Computed values

Q: What does LDA give for a neutral Ir vacancy in TaMoIr2Co4 (Amm2) (32-atom cell)?
A: The density of states within about 0.4 eV of the Fermi level is 0.979 states/eV per atom, the spin polarisation near the Fermi level is -2.75 %, the net spin moment of the cell is 1.325 μB and the largest spin moment on one atom is 0.293 μB.

Q: What does r2SCAN give for the neutral Zr vacancy in ZrTaCo4 (F-43m) (24-atom supercell, referenced to the pure elements)?
A: The formation energy is 2.13 eV.

Task: estimate the r2SCAN result for ordered In0.4Al0.6N (C2).
Answer: calculated smallest direct gap 2.237 eV

Q: What does r2SCAN give for Pb substituting for Ga in Ti4GaGeN2 (P-6m2) (1 in 4)?
A: The density of states within about 0.4 eV of the Fermi level is 0.509 states/eV per atom.

Q: What does HSE06 give for neutral antisite P on the Se sublattice in Ti4C2PSe (P-6m2) (32-atom supercell, referenced to the pure elements) (remark: doubtful: it includes the strain energy of another functional's geometry)?
A: The formation energy is 0.41 eV.

Task: estimate the HSE06 result for Nb-site Mo in Ba2LaNbO6 (R-3) (substitution level 1/4) (remark: doubtful: it includes the strain energy of another functional's geometry).
Answer: substitution energy 3.46 eV

Q: What does HSE06 give for the neutral C interstitial in ordered Hf0.5Zr0.5Zn (P4/mmm) (32-atom simulation cell)?
A: The calculated gap between filled and empty levels is 0.000 eV.

Q: What does PBEsol give for neutral antisite Ga on the Ag sublattice in ordered AgIn0.5Ga0.5Te2 (I-42m) (32-atom supercell, referenced to the pure elements)?
A: The formation energy is 0.70 eV.

Task: estimate the HSE06 result for NaLiZnTe2(11-20) (P3m1) (13.3 Å thin film).
Answer: mean distance to the nearest neighbour 2.739 Å, distance between the film's outermost nuclei 11.84 Å and shortest distance between two atoms 2.552 Å

Q: What does PBEsol give for Sc5As3Se3 (Pmm2)?
A: The shear modulus (Hill average) is 4.24 GPa, the Young's modulus (Hill average) is 12.07 GPa, the highest zone-centre vibration of the computed cell is 319.7 cm⁻¹, the Poisson's ratio (Hill average) is 0.424, the longitudinal speed of sound in a polycrystal is 2.996 km/s and the transverse speed of sound in a polycrystal is 1.085 km/s.

Q: What does PBEsol give for K2HOCl (P21/m)?
A: The mean electron effective mass is 0.45 electron masses.

Task: estimate the r2SCAN result for Ni3Fe(1 0 0) (P4/nmm) (6.1 Å thin film).
Answer: mean distance to the nearest neighbour 2.387 Å, distance between the film's outermost nuclei 4.777 Å and shortest distance between two atoms 2.361 Å

Q: What does GLLB-SC give for BaCaCdPBi (Cmc21)?
A: The mean electron effective mass is 0.12 electron masses.

Q: What does r2SCAN+D3(BJ) give for the neutral Se vacancy (site 1 of 5) in ordered In0.5Ga0.5S0.375Se0.625 (P3m1) (48-atom simulation cell)?
A: The mean outward shift of the defect site's first shell of neighbours is -0.357 Å and the largest shift of a host atom is 0.363 Å.

Q: What does PBEsol give for Nb8Au(1 0 0) (I4/mmm) (4.8 Å thin film)?
A: The work function is 3.71 eV.

Task: estimate the HISS result for ordered Zr2Ge0.5Si0.5 (P4/mcc).
Answer: density of states within about 0.4 eV of the Fermi level 0.315 states/eV per atom

Task: estimate the r2SCAN+rVV10 result for the (010) surface of MoNiB2 (P21/m) (6.0 Å film).
Answer: work function 5.07 eV

Q: What does r2SCAN give for Rh5Cu(0 1 0) (C2/m) (5.6 Å thin film)?
A: The mean distance to the nearest neighbour is 2.601 Å, the distance between the film's outermost nuclei is 3.663 Å and the shortest distance between two atoms is 2.586 Å.

Task: estimate the MACE-MPA-0 (machine-learned potential) result for Li-site Zn in ordered K0.5Li0.5CuBr2 (I222) (substitution level 1/4) (remark: doubtful: it relaxed to a cell whose proportions differ from the given one's by over 8%).
Answer: substitution energy 1.99 eV

Task: estimate the PBEsol+DMFT result for a film, in (11-20) orientation, of TiAgIn (~9 Å thick, outermost Ag replaced by Mg).
Answer: largest lasting moment of a d shell in the paramagnet 0.594 μB, largest instantaneous moment of a d shell 1.790 μB and mass enhancement of the quasiparticles 1.397

Q: What does HISS give for NbRuCo(11-20) (P63/mmc) (8.4 Å thin film)?
A: The density of states within about 0.2 eV of the Fermi level is 0.507 states/eV per atom.

Task: estimate the PET-OMat-S (machine-learned potential) result for Rb2TiSb2 (Ibam).
Answer: bulk modulus 16 GPa

Q: What does LDA give for a (1 0 0) slab of NaZnAsO4 (sodium zinc arsenate) (I-4) (10.2 Å thin film)?
A: The electron affinity is 4.44 eV.

Q: What does r2SCAN give for a neutral C vacancy (site 3 of 5) in Ta3TiVC5 (R3m) (40-atom cell)?
A: The density of states within about 0.4 eV of the Fermi level is 0.345 states/eV per atom.